Formula; Case; Method; Remark; Result
organosilicate glass (SiCOH) with one methyl group to each Si (modelled as Si22C22O33H66); reaction Si-O + H2O → Si-OH + H-O of one molecule with one Si-O bond, at one 1.62 Å bond picked as typical, with the attacked Si bonded to 3 O and 1 C, and the leaving O to 2 Si at an angle of 168° to the bond; rev-vdW-DF2 on r2SCAN+rVV10 geometries; "barely checked against measurements; the glass is a bond-switching model; probably about 0.2 eV too low, to judge by coupled cluster on molecules"; "transition-state energy (relative to the free gas and the empty glass) 1.18 eV; activation barrier (from the molecule's lowest state beside the bond) 1.30 eV"
atomic I adlayer on Ni/Si-terminated NiSi(111); 1.16 nm² cell; r2SCAN+rVV10//rev-vdW-DF2; "not checked against measurements; at best metastable in rev-vdW-DF2"; mean formation energy per adsorbate (8.6 per nm², against I2(g)) -1.00 eV